According to r2SCAN, a Ga atom (neighbours O at 1.84, 1.86 and 1.89 Å; H at 1.52 Å; nearest metal In at 3.05 Å; 1.52 Å from the defect) at an O vacancy with one H 2.2 Å away (charge -1; as H on metal; the missing O was bonded to 2 In and 2 Ga; the metals nearest to the vacant site are In at 1.5 Å, Zn at 1.7 Å, In at 2.3 Å, Ga at 2.8 Å and Ga at 3.7 Å) in In-Ga-Zn oxide (amorphous, 4:2:3 metal atomic ratio) (remark: not checked against measurements; a learned potential made the glass; metals trap two of the electrons, and in HSE06 such forms are almost never as stable as charge +1; without the cell's charged background, about 0.2 eV higher per unit of positive charge; with the core hole its sign may differ) has an initial-state Ga 1s core-level binding energy shift relative to the Ga average in the defect-free film of 0.07 eV and a Ga 1s binding energy shift without final-state effects, relative to the same atom in the absence of the defect of -0.20 eV.

According to r2SCAN, a Ga atom (bonded to 4 O; 3.39 Å from the defect) at interstitial H (charge +1; as a hydroxyl; nearest metals Zn at 2.4 Å, In at 2.7 Å, In at 2.7 Å, Zn at 2.9 Å and Zn at 3.0 Å) in amorphous In-Ga-Zn oxide (In:Ga:Zn = 2:1:3) (remark: not checked against measurements; a learned potential made the glass; without the cell's charged background, about 0.2 eV higher per unit of positive charge; with the core hole its sign may differ) has an initial-state Ga 1s core-level binding energy shift relative to the Ga average in the defect-free film of 0.08 eV and a Ga 1s binding energy shift without final-state effects, relative to the same atom in the absence of the defect of 0.08 eV.

According to r2SCAN, a Ga atom (neighbours O at 1.77, 1.80 and 1.82 Å; nearest metal Zn at 3.12 Å; 2.39 Å from the defect) at an O vacancy (charge +2; the missing O was bonded to 1 In, 1 Ga and 1 Zn; nearest metals Ga at 2.4 Å, Zn at 2.6 Å, In at 2.6 Å, Ga at 2.8 Å and Ga at 2.9 Å) in In-Ga-Zn oxide (amorphous, 1:4:1 metal atomic ratio) (remark: not checked against measurements; a learned potential made the glass; without the cell's charged background, about 0.2 eV higher per unit of positive charge; with the core hole its sign may differ) has an initial-state Ga 1s core-level binding energy shift relative to the Ga average in the defect-free film of 1.39 eV and a Ga 1s binding energy shift without final-state effects, relative to the same atom in the absence of the defect of 1.44 eV.

According to r2SCAN, a Ga atom (bonded to 4 O; 3.59 Å from the defect) at interstitial H (charge -1; as a hydroxyl; nearest metals Ga at 2.5 Å, Zn at 2.6 Å, Zn at 2.7 Å, Ga at 2.7 Å and Ga at 3.6 Å) in Ga-Zn-O in the amorphous phase (Ga:Zn at. ratio 1:1) (remark: not checked against measurements; a learned potential made the glass; metals trap two of the electrons; includes a lasting rearrangement of the glass; without the cell's charged background, about 0.2 eV higher per unit of positive charge; with the core hole its sign may differ) has an initial-state Ga 1s core-level binding energy shift relative to the Ga average in the defect-free film of 0.02 eV and a Ga 1s binding energy shift without final-state effects, relative to the same atom in the absence of the defect of 0.13 eV.